Calculated properties

| Formula | Space group | Case | measured | Theory | Result |
|---|---|---|---|---|---|
| CuNi2Co3 | P4/mmm | - | - | MACE-MPA-0 (machine-learned potential) | cell volume per atom 11 Å³/atom |
| NaLiSnO3 | C2 | - | - | HISS | calculated E_g 4.9 eV |
| Cs4GaBr5 | I4 | - | - | PBEsol | elastic constant C33 27.49 GPa; elastic constant C44 2.67 GPa; isotropic Poisson ratio (VRH) 0.304; polycrystalline longitudinal sound velocity 2.227 km s⁻¹; shear sound speed (polycrystalline) 1.182 km s⁻¹; Debye temperature derived from elastic moduli 112.2 K |
| TlGaCl3F3 | P1 | - | - | PBEsol | shear sound speed (polycrystalline) 1.827 km s⁻¹; Debye temperature derived from elastic moduli 225.2 K |
| Te2Se | P6_3mc | under an applied pressure of 1.5 GPa | - | BEEF-vdW | calculated smallest valence-to-conduction band gap at the same k-point 0.505 eV |
| columbite TiO2 | - | uniaxial strain ε = +1.2% along [010] | unstrained TiO2 (anatase, I41/amd): refractive index 2.5; unstrained TiO2 (rutile, P42/mnm): electronic permittivity 7.33 (low temperature) | r2SCAN | lowest Γ-point phonon frequency excluding acoustic modes (imaginary reported as negative) 146.1 cm-1; average high-frequency dielectric constant 6.657; static refractive index n(0) averaged over directions 2.580 |
| La3Y3Li3Mg2Al | Imm2 | at the lattice parameters of La3Y3Zn3Mg2Al | - | r2SCAN | lowest Γ-point phonon frequency excluding acoustic modes (imaginary reported as negative) 43.93 cm-1 |
| BeCd2Te3 | P3m1 | - | - | HSE06 | calculated E_g 1.9 eV |